DFT results

scalar-relativistic r2SCAN gives a pair of neutral He and Y atoms in vacuum (lowest-energy state found, separate α and β spatial orbitals) a net number of unpaired electrons at 0.3 Å of 3, a net number of unpaired electrons at 0.35 Å of 3, a net number of unpaired electrons at 0.4 Å of 3, a net number of unpaired electrons at 0.45 Å of 3, a net number of unpaired electrons at 0.5 Å of 3 and a net number of unpaired electrons at 0.6 Å of 3.

DFT-HSE06 predicts that iridium on the silicon site in low quartz (silica) (overall spin moment 1 μB when the defect charge is +2, 0 μB when it is +1) (remark: such values missed their lab check) has a reorganization energy in charge state +2, from the optimized geometry of charge state +1 of 1.04 eV, a Huang–Rhys factor in charge state +2, starting from the geometry of charge state +1 of 37, a ħω_eff, charge state q = +2, along the +2/+1 configuration coordinate of 21 meV, a reorganization energy in charge state +1, from the optimized geometry of charge state +2 of 1.17 eV, a Huang–Rhys factor in charge state +1, starting from the geometry of charge state +2 of 35 and a ħω_eff, charge state q = +1, along the +2/+1 configuration coordinate of 26 meV.

RPBE gives MgRu2Sc3 (space group No. 123) (remark: not checked against measurements) an electron-phonon coupling strength λ of 0.232, a λtr (∥ a) of 0.225, a c-axis transport electron–phonon coupling constant of 0.223 and a logarithmic average phonon frequency ω_log of 17.7 meV.

DD-RSH-CAM predicts that Pd on Sn's site in rutile SnO2 (space group P42/mnm) has a lower limit of the stable charge states of -2 e.

DFT-r2SCAN predicts that aluminum- and fluorine-doped tetragonal ZrO2 (space group P42/nmc) with Al on 3.12% of the cation sites and F on 1.56% of the anion sites (zero external stress, random alloy modelled by one Zr31AlO63F SQS) (remark: not checked against measurements) has a direction-averaged optical permittivity of 4.99.

rev-vdW-DF2//r2SCAN+rVV10 gives tetrakis(dimethylamido)hafnium adsorbed on a full inhibitor layer of hexamethyldisilazane (bound by SiMe3(NHSiMe3) + H* → SiC3H9* + SiC3H11N; 2.5 per nm²), less one molecule per cell, on amorphous HfO2 with 6.7 OH per 100 Å² of surface (1.19 nm² of surface per supercell) (remark: not checked against measurements; one patch of a glass that a learned potential made) a molecular adsorption energy (negative if bound) of -0.91 eV.

rev-vdW-DF2 predicts that CH3OH/γ-TiAl(110) (Al-terminated) has a ΔZPVE on adsorption of 0.04 eV, a net charge of the adsorbed species by Bader analysis of -0.13 e, an adsorption-induced work function shift Δφ for a surface area of 1.37 nm² per adsorbate of -0.57 eV and a highest harmonic wavenumber of the adsorbate of 3367 cm^-1.

r2SCAN+rVV10 gives polar orthorhombic (Pca21) ZrO2 with Al on 12.5% of the cation sites, Ti on 6.25% of the cation sites and compensating vacancies on 3.12% of the O sites (stress-free, one quasi-random Zr26Al4Ti2O62 cell, lowest unconstrained path found for polarization reversal in 32 formula units) a saddle-point volume per cation site of 33.02 Å3 and a calculated Eg (at the transition state) of 3.41 eV.